{"formula": "Nb₃W₆Ta₂Mo", "sg": "#71", "case": "at 4.5 GPa", "xc": "TASK", "computed VBM–CBM gap [eV]": 0.00}
{"formula": "Nb₂Fe₃Ni₄", "sg": "#12", "xc": "DFT-r2SCAN", "density of states within about 0.2 eV of the Fermi energy [states/eV per atom]": 0.740, "DOS spin polarization near E_F [%]": -37.72, "maximum local spin moment [μB]": 2.639}
{"formula": "MnSn2", "sg": "I4/mmm", "xc": "PBEsol+SOC", "remark": "not the ground state", "magnetization M [Bohr magnetons per atom]": 1.11}
{"formula": "SiC (silicon carbide)", "sg": "#156", "case": "-2% uniaxial strain along [1-100]", "xc": "mBJ", "reciprocal of the direction-averaged inverse hole effective mass [m0]": 0.624, "median energy of optical transitions [eV]": 8.498, "experiment": "unstrained SiC (6H, P63mc): hole mass = 1 m_e"}
{"formula": "Zr₃Ir₂PdGaAl₂", "sg": "#38", "xc": "DFT-PBEsol", "average volume per atom [Å³ per atom]": 17.0}
{"formula": "CoNiAl₃", "sg": "#44", "case": "+0.5% biaxial strain in the (100) plane", "xc": "DFT (LDA)", "density of states within about 0.2 eV of the Fermi energy [states/eV per atom]": 0.633}
{"formula": "C₁₀H₁₀F₆IN₂P", "sg": "#12", "xc": "HSE06+D3(BJ)", "computed direct band gap [eV]": 4.699}
{"formula": "AuAl₈", "sg": "#139", "case": "+1.5% biaxial strain in the (100) plane, other dimensions held", "xc": "EAM (force field)", "E_strained − E_unstrained [meV/atom]": 3.850, "direction-averaged in-plane stress σ_ip (positive for tension) [GPa]": 2.288}
{"formula": "C₇H₉NO₂S", "sg": "#1", "xc": "HSE06+D3", "computed direct band gap [eV]": 5.216}
{"formula": "HfRuGe", "sg": "#187", "case": "on the lattice of NbRuGe", "xc": "DFT-HSE06", "density of states within about 0.2 eV of the Fermi energy [states/eV per atom]": 0.495, "mean magnitude of the group velocity on the Fermi surface [10⁵ m/s]": 5.652, "shear modulus (VRH average) [GPa]": 77.48, "Young's modulus E in the Hill approximation [GPa]": 211.8, "C11 [GPa]": 428.2, "C12 [GPa]": 261.9}
{"formula": "Ti₈AgPdZn₂", "sg": "#139", "case": "-1% uniaxial strain along [001]", "xc": "HISS", "computed VBM–CBM gap [eV]": 0.00}
{"formula": "ZrPd2Ga", "sg": "P63/mmc", "xc": "TPSS", "density of states within about 0.2 eV of the Fermi energy [states/eV per atom]": 0.608}
{"formula": "BaCdAsF", "sg": "#129", "case": "+1.5% uniaxial strain along [001]", "xc": "PBEsol+D3(BJ)", "average volume per atom [Å³ per atom]": 21.7}
{"formula": "InHBr2", "sg": "I4/mcm", "xc": "RPA@r2SCAN", "formation energy from the elements [eV per atom]": -0.55}
{"formula": "C4H7BrINS2", "sg": "Cc", "case": "-3% uniaxial strain along [100]", "xc": "HSE06+D3", "first-shell S bond distance (max.) [angstrom]": 1.809}
{"formula": "Sc₂Ag₂Cu₂MgIn", "sg": "#115", "xc": "DFT-PBEsol", "formation energy from the elements [eV per atom]": -0.28}
{"formula": "Cs₂InH₅", "sg": "#123", "xc": "DFT-HSE06", "formation energy from the elements [eV per atom]": -0.10}
{"formula": "Ag₃CuAl₂", "sg": "#38", "case": "on the lattice of Ag3CuIn2", "xc": "DFT-PBEsol", "avg. NN distance r_NN [angstrom]": 2.798, "mean distance between the aluminum site and the 12 closest atoms [angstrom]": 2.917}
{"formula": "cubic CsPbBr3", "sg": "Pm-3m", "case": "-3% uniaxial strain along [001]", "xc": "DFT-r2SCAN", "effective mass of electrons [m0]": 0.22}
{"formula": "BiAs₂Te₃", "sg": "#164", "case": "+3.6% shear strain between [1-100] and [0001]", "xc": "rev-vdW-DF2", "E_strained − E_unstrained [meV/atom]": 4.733, "stress in shear [GPa]": 1.452}
{"formula": "Y₂BiS", "sg": "#227", "xc": "DFT-PBEsol", "density of states within about 0.4 eV of the Fermi energy [states/eV per atom]": 0.371}
{"formula": "CoNi₅Cu₄", "sg": "#123", "xc": "SCAN+rVV10", "remark": "doubtful: the average over energy may be far from the value at the Fermi level itself, and can even change the other way", "density of states within about 0.2 eV of the Fermi energy [states/eV per atom]": 0.790}
{"formula": "Au3Sn", "sg": "Fm-3m", "xc": "N12-SX", "computed VBM–CBM gap [eV]": 0.00}
{"formula": "SnHgZn₂S₄", "sg": "#121", "xc": "DFT-r2SCAN", "reciprocal of the direction-averaged inverse hole effective mass [m0]": 1.410}
{"formula": "CaPdSe₂O₆", "sg": "#15", "xc": "WC", "remark": "doubtful: it includes the strain energy of another functional's geometry", "formation energy from the elements [eV per atom]": -1.07}
{"formula": "RuAgF₆", "sg": "#148", "case": "+2.4% uniaxial strain along [0001], other dimensions held", "xc": "DFT-r2SCAN", "computed VBM–CBM gap [eV]": 0.84}
{"formula": "AuIn", "sg": "#11", "xc": "DFT-r2SCAN", "remark": "doubtful: it includes the strain energy of another functional's geometry", "formation energy from the elements [eV per atom]": -0.28, "experiment": "AuIn (phase not stated): formation enthalpy = -10.8 kcal/mol (298.15 K)"}
{"formula": "ReFe₂Al", "sg": "#216", "xc": "r2SCAN-L", "average volume per atom [Å³ per atom]": 12.7}
{"formula": "NiPdGe₂O₈", "sg": "#44", "xc": "PBEsol+DMFT", "highest long-lived on-site d-electron moment in the paramagnetic (PM) phase [μB]": 0.046, "max. d-shell μ_inst [μB]": 1.186}
{"formula": "BaAg2SiSe4", "sg": "I-42m", "xc": "PET-MAD-S 1.6 (machine-learned potential)", "average volume per atom [Å³ per atom]": 26.3}
{"formula": "Nb₂Ni", "sg": "#69", "xc": "DFT-r2SCAN", "formation energy from the elements [eV per atom]": -0.10}
{"formula": "Sc3Cu2Zn", "sg": "P4/mmm", "xc": "SG4", "lowest zone-center optical phonon frequency (negative if imaginary) [cm^-1]": 105.2}